First-principles data

gallium aluminum nitride GaAlN2 in Pmn2_1; PET-OMAD-S (machine-learned potential); average volume per atom: 10.9 A^3/atom
anti-rutile Ti2N (100) surface, 19.8 Å film; PBE; workfunction: 3.27 eV
scandium silver germanide ScAgGe in P31m, Sc_i[0], 27-atom cell, from the pure elements; r²SCAN+D3(BJ)-ATM (remark: doubtful: it includes the strain energy of another functional's geometry); ΔE_f: 2.92 eV
Mg2SSe (11-20) surface in P3m1, 8.3 Å film; PBE; average nearest-neighbor distance ⟨d_NN⟩: 2.441 angstrom; slab thickness between the outermost nuclei: 6.771 angstrom; shortest interatomic distance: 2.371 angstrom
hafnium tantalum niobium carbide Hf2TaNbC4 in C2/m; PBE; electronic density of states near the Fermi level (within about 0.2 eV): 0.302 states/eV per atom
Hf9Zr in P-6m2, neutral Hf vacancy (site 5 of 5), 40-atom cell; PBEsol; mean outward displacement of first-shell atoms from the defect site: -0.034 angstrom; maximum host-atom displacement Δr_max: 0.129 angstrom
indium gallium selenide InGa3Se4 in P3m1, Ga_Se[0] (site 3 of 4), 32-atom cell, from the pure elements; LDA; ΔE_f: 2.77 eV
GeSc2Te4 in I-4m2, Zn substituting for Sc (site 2 of 2), 1 in 10; PBE; ⟨d_NN⟩ (dopant site, 6-fold coordination): 2.960 angstrom
indium aluminum phosphide In5AlP6 in Pm, Cd_In (site 2 of 5), 1 in 10; LDA; energy of substitution: 1.01 eV
Cd6Zn4S6Te3Se in P1; HSEsol (remark: doubtful: it includes the strain energy of another functional's geometry); alloy formation enthalpy from the Cm parent compounds Cd3Zn2S3Se2 and Cd3Zn2S3Te2: 0.508 meV atom⁻¹
3R-WS2 in R3m; LDA; calculated band gap: 0.82 eV; vs lab value: optical gap 2.07 eV (3R)
yttrium lithium silicide YLiSi in P-62m, (10-10) surface plane, 6.0 Å film; optB88-vdW; electron affinity: 2.95 eV
Li2Ga2S3O in Pc; WC; CBM effective mass: 0.35 m_e
calcium copper phosphide CaCuP in P6_3/mmc, Pd_Cu, 1 in 8; r²SCAN; lattice parameter along the a axis: 4.015 angstrom; cell length c: 7.963 angstrom; ⟨d_NN⟩ (dopant site, 3-fold coordination): 2.384 angstrom; relative change in mean atomic volume: 1.100 %
CdSnSbBi in R3m; PET-MAD-S 1.6 (machine-learned potential); heat of formation: -0.03 eV atom⁻¹
scandium aluminum nitride Sc2AlN3 in P2/m, Al_Sc[0] (site 2 of 3), 24-atom cell; PBE; calculated maximum gap around the Fermi energy: 0.712 eV; calculated gap between the highest occupied and lowest unoccupied levels: 0.712 eV
MoSeTe in P-3m1, 2D sheet, 2 layers; HSE06@PBE; calculated band gap: 1.16 eV
rock-salt ZrN in Fm-3m; WC; electronic density of states near the Fermi level (within about 0.2 eV): 0.329 states/eV per atom; avg. Fermi velocity v_F: 10.29 10⁵ m/s
gallium aluminum arsenide Ga2AlAs3 in P3m1, (11-20) surface plane, 6.0 Å film; PBEsol; average nearest-neighbor distance ⟨d_NN⟩: 2.454 angstrom; slab thickness between the outermost nuclei: 4.512 angstrom; shortest interatomic distance: 2.438 angstrom
Al2SeS in P-6m2, P_Se, under -2.25% of biaxial strain in the (0001) plane, 1 in 8; r²SCAN+D4 (remark: doubtful: this method may have relaxed the cell to another structure than the given one); total spin magnetic moment of the cell: 0.994 μB; highest spin moment of any atom: 0.241 μB
Al3P2As in Imm2; PBEsol; lattice parameter along the a axis: 3.917 angstrom; cell length b: 11.75 angstrom; cell length c: 5.539 angstrom; theoretical density: 2.838 g/cc; average nearest-neighbor distance ⟨d_NN⟩: 2.382 angstrom; mean As–neighbor distance (4 nearest neighbors): 2.447 angstrom
Li4NH (001) surface in I4_1/a, 4.9 Å film; HSE06@PBE; calculated min. direct gap: 2.089 eV
Nb-Co-Sn-Pb compound Nb4Co4SnPb3 in P-43m; PBEsol; bulk modulus K: 164 GPa
LuScSi2O7 in C2, Va_O[0] (site 2 of 4), 33-atom cell; PBEsol; maximum host-atom displacement Δr_max: 0.199 angstrom
aluminum arsenide AlAs; PBEsol; calculated band gap: 1.36 eV; vs lab value: band gap 2.15 eV (zinc blende, 300 K, indirect)
C40 VSi2 in P6_422; PBEsol; electronic density of states near the Fermi level (within about 0.2 eV): 0.582 states/eV per atom
cubic TiH2 (110) surface, 7.8 Å film; r²SCAN; surface energy γ: 1.70 J/m2
tin germanide SnGe in P2_1/m, (010) surface plane, 6.6 Å film, hydrogen-capped; r²SCAN; ionization potential (IP): 4.79 eV
InGaSeTe in R3m; MACE-MPA-0+D3(BJ) (machine-learned potential); frequency of the lowest Γ-point optical mode (negative values denote imaginary frequencies): 46.75 1/cm
yttrium scandium tantalum oxide YScTa2O8 in P2; r²SCAN; lattice parameter along the a axis: 4.967 angstrom; cell length b: 5.676 angstrom; cell length c: 5.190 angstrom; theoretical density: 7.090 g/cc; average nearest-neighbor distance ⟨d_NN⟩: 1.963 angstrom; angle between the a and c axes of the conventional cell: 93.26 degrees
GaAl7 in R-3m, (11-20) surface, 4.1 Å film; PET-MAD-S 1.6 (machine-learned potential); surface energy γ: 0.99 J/m2
PbSi5C6 in P3m1, Va_C[0] (site 5 of 6), 36-atom cell, from the pure elements; PBE; ΔE_f: 4.25 eV